First-principles data

Within PBEsol ΔSCF on r²SCAN+rVV10 geometries, an O atom (in OH; bonded to H, and to Si of the surface; donating an H bond to N) of reacted O3 (split into OH (with H from the slab, on Si), O (on Si) and O (on N)) on β-Si3N4(0001) with 6.0 Si-H and 6.0 NH per nm² (coverage 0.67 per nm²) (remark: not checked against measurements; other products may be lower) is found to have a core-level O 1s binding-energy shift (relative to O bonded to O in gaseous O3) of -5.27 eV.
An O atom (in C11H19O2; bonded to C, and to Hf of the surface; accepting an H bond from O; one of 2 alike) of reacted 2,2,6,6-tetramethyl-3,5-heptanedione (enol) (split into C11H19O2 (on Hf) and H (on O)) on hydroxylated monoclinic HfO2(-111) surface (2.3 terminal OH/nm², 2.3 bridging OH/nm²) (coverage 0.57 per nm²) was studied in r²SCAN ΔSCF on r²SCAN+rVV10 geometries (remark: not checked against measurements; other products may be lower), where its core-level O 1s binding-energy shift (relative to O bonded to C in gaseous Hthd) equals -0.31 eV, its initial-state part of the O 1s shift (relative to O bonded to C in gaseous Hthd) equals 0.83 eV and its final-state (screening) part of the O 1s shift (relative to O bonded to C in gaseous Hthd) equals -1.14 eV.
Within HSE06 ΔSCF, an O atom (bonded to 1 Al at 1.77 Å and 2 In at 2.07 to 2.15 Å; 2.5 Å from the defect's centre; 2.0 Å into the amorphous In3GaZn2O8 from the interface) at an O vacancy with added S (charge +4; 1.3 Å into the amorphous In3GaZn2O8 from the interface) in a stack of amorphous Al2O3 on an amorphous In3GaZn2O8 substrate (remark: atoms' shifts narrowly missed their lab check; one small model of the interface; includes a wider rearrangement of the stack; atoms move off their sites; the passivant doesn't stay bonded at the defect) is found to have a core-level O 1s binding-energy shift (relative to the mean line inside the amorphous In3GaZn2O8 without the defect) of 1.26 eV.
An O atom (bonded to H and P; donating an H bond to O; O-P 1.57 Å) of intact adsorbed BuPO3H2 on hydroxylated anatase TiO2(001) slab with 4.7 terminally bound OH per nm² of surface (coverage 0.78 per nm²) was studied in PBEsol ΔSCF on r²SCAN+rVV10 geometries (remark: not checked against measurements; the real surface's full reconstruction is left out), where its core-level O 1s binding-energy shift (relative to O bonded to H and P in gaseous BuPO3H2) equals -1.04 eV.
Within HSE06 ΔSCF, an O atom (bonded to 1 H at 1.00 Å and 2 Al at 1.78 to 1.86 Å; bonded to the added H; 1.9 Å into the amorphous Al2O3 from the interface) at an O vacancy with added 2 H (charge +4; 0.4 Å into the amorphous Al2O3 from the interface) in a stack of amorphous Al2O3 on amorphous InGa3Zn2O8 (remark: atoms' shifts narrowly missed their lab check; one small model of the interface; includes a wider rearrangement of the stack; an unsure alignment; the passivant doesn't stay bonded at the defect) is found to have a core-level O 1s binding-energy shift (relative to the same atom without the defect) of 2.39 eV.
Within PBEsol ΔSCF on HSE06 geometries, an O atom (bonded to 2 Si at 1.62 to 1.64 Å with an angle of 140°; 4.1 Å from the defect's centre; 0.6 Å into the amorphous SiO2 from the interface) at a Si vacancy with added H (charge -1; 3.0 Å into the Si from the interface) in a stack of SiO2 on Si(001) (model 3) (remark: atoms' shifts narrowly missed their lab check; one small model of the interface; atoms move off their sites) is found to have a core-level O 1s binding-energy shift (relative to the mean line inside the amorphous SiO2 without the defect) of -1.18 eV, an initial-state part of the O 1s shift (relative to the mean line inside the amorphous SiO2 without the defect) of -0.26 eV and a final-state (screening) part of the O 1s shift (relative to the mean line inside the amorphous SiO2 without the defect) of -0.92 eV.
An O atom (bonded to 3 Si at 1.70 to 1.83 Å; 4.1 Å from the defect's centre; 2.0 Å into the amorphous SiO2 from the interface) at an O vacancy (charge +2; 3.1 Å into the amorphous SiO2 from the interface) in a stack of amorphous Al2O3 on an amorphous SiO2 substrate was studied in r²SCAN ΔSCF on HSE06 geometries (remark: atoms' shifts narrowly missed their lab check; one small model of the interface; atoms move off their sites; includes this model's interface dipole), where its core-level O 1s binding-energy shift (relative to the mean line inside the amorphous Al2O3 without the defect) equals 3.43 eV.
An O atom (neighbours Ga at 1.84 Å (which has 4 O), Ga at 1.88 Å (5 O), Ga at 1.93 Å (5 O)) in amorphous indium gallium zinc oxide with an atomic ratio of In:Ga:Zn = 1:4:1 (defect-free, quenched sample 8) was studied in r²SCAN ΔSCF (remark: not checked against measurements; a learned potential made the glass), where its core-level O 1s binding-energy shift (relative to its element's mean in the defect-free film) equals 0.15 eV.
Within r²SCAN ΔSCF, an O atom (bonded to 2 Ti at 1.92 to 2.11 Å and 1 Hf at 2.07 Å; 2.9 Å from the defect's centre; 1.8 Å into the monoclinic HfO2(010) from the electrode's outer plane) at N on O's site (1.5 Å into the monoclinic HfO2(010) from the electrode's outer plane) in a stack of monoclinic HfO2(010) sandwiched between TiN(001) electrodes with an excess of 7.5 O atoms/nm² (remark: atoms' shifts narrowly missed their lab check; one small model of the interface; includes a wider rearrangement of the stack; the shift's zero is unsure by a few tenths of an eV) is found to have a core-level O 1s binding-energy shift (relative to the mean line 3 to 5.5 Å from the metal in the monoclinic HfO2(010) without the defect) of -1.21 eV.
An O atom (in C7H9MgO3; bonded to C and O; one of 2 alike) of the adsorbed product of the step O-Mg(EtCp)* + O3 → O-Mg(EtCpO3)* (earlier: Mg(EtCp)2 binds at O-H and loses EtCp as EtCpH) on silanol-terminated SiO2 (α-cristobalite, (101) face) with 4.9 single ≡Si–OH sites per nm² (coverage 0.61 per nm²) was studied in r²SCAN ΔSCF on r²SCAN+rVV10 geometries (remark: not checked against measurements; the product may have lower forms; less sure, as electrons probably drifted into a level that the hole pulls down), where its core-level O 1s binding-energy shift (relative to O bonded to O in gaseous O3) equals -3.73 eV and its final-state (screening) part of the O 1s shift (relative to O bonded to O in gaseous O3) equals -1.67 eV.
Within r²SCAN ΔSCF, an O atom (neighbours Zn at 1.97 Å (which has 5 O), Zn at 2.03 Å (4 O), Zn at 2.04 Å (4 O), Zn at 2.06 Å (4 O), Zn at 2.50 Å (5 O); 2.85 Å from the defect) at an O vacancy holding one H (charge -1; as H on metal; the missing O was bonded to 4 Zn; nearest metals Zn at 1.7 Å, Zn at 1.8 Å, Zn at 2.3 Å, Zn at 3.2 Å and Zn at 3.4 Å) in amorphous indium zinc oxide with an atomic In:Zn ratio of 1:2 (remark: not checked against measurements; a learned potential made the glass; it may ionize in a larger cell; metals trap two of the electrons, and in HSE06 such forms are almost never as stable as charge +1; includes a lasting rearrangement of the glass; without the cell's charged background, about 0.2 eV higher per unit of positive charge) is found to have a core-level O 1s binding-energy shift (relative to its element's mean in the defect-free film) of 0.17 eV.
An O atom (bonded to H and C, and to Cu of the surface) of intact adsorbed tBuOH on clean Cu(111) surface (coverage 1.14 per nm²) was studied in PBEsol ΔSCF on r²SCAN+rVV10 geometries (remark: not checked against measurements), where its core-level O 1s binding-energy shift (relative to O bonded to H and C in gaseous tBuOH, after adding the adsorbate-free surface's work function) equals -0.76 eV.
An O atom (neighbours Ga at 1.85 Å (which has 4 O), In at 2.12 Å (5 O), In at 2.12 Å (4 O); 3.14 Å from the defect) at an O vacancy holding one H (charge +1; as H on metal; the missing O was bonded to 2 In and 1 Ga; nearest metals Ga at 1.9 Å, In at 2.3 Å, In at 2.3 Å, Zn at 3.0 Å and In at 3.7 Å) in amorphous indium gallium zinc oxide with an atomic ratio of In:Ga:Zn = 1:2:1 was studied in LAK ΔSCF on r²SCAN geometries (remark: not checked against measurements; a learned potential made the glass; without the cell's charged background, about 0.2 eV higher per unit of positive charge), where its core-level O 1s binding-energy shift (relative to its element's mean in the defect-free film) equals 0.05 eV.
Within r²SCAN ΔSCF, an O atom (of a hydroxyl; neighbours In at 2.21 Å (which has 5 O), In at 2.24 Å (6 O), In at 2.25 Å (6 O); H at 0.970 Å; 0.97 Å from the defect) at an O vacancy holding two H (charge +2; as one H on metal and a hydroxyl; the missing O was bonded to 3 In and 1 Ga; nearest metals In at 2.1 Å, Ga at 2.2 Å, In at 2.2 Å, In at 2.5 Å and In at 3.4 Å) in amorphous In-Ga oxide (In:Ga = 3:1) (remark: a learned potential made the glass; without the cell's charged background, about 0.2 eV higher per unit of positive charge) is found to have a core-level O 1s binding-energy shift (relative to its element's mean in the defect-free film) of 2.21 eV.
An O atom (bonded to C) of intact adsorbed CO on pristine p(2×2)-reconstructed Ge(100) with buckled dimers (coverage 0.78 per nm²) was studied in HSE06 ΔSCF on r²SCAN+rVV10 geometries (remark: not checked against measurements; less sure, as electrons probably drifted into a level that the hole pulls down), where its core-level O 1s binding-energy shift (relative to O bonded to C in gaseous CO) equals -4.17 eV.
An O atom (bonded to 3 Hf at 2.06 to 2.24 Å; 1.9 Å into the amorphous HfO2 from the interface) in a stack of amorphous HfO2 on an amorphous InGaZnO4 substrate was studied in PBEsol ΔSCF on HSE06 geometries (remark: atoms' shifts narrowly missed their lab check; one small model of the interface), where its core-level O 1s binding-energy shift (relative to the mean line inside the amorphous HfO2) equals 0.24 eV, its initial-state part of the O 1s shift (relative to the mean line inside the amorphous HfO2) equals 0.30 eV and its final-state (screening) part of the O 1s shift (relative to the mean line inside the amorphous HfO2) equals -0.06 eV.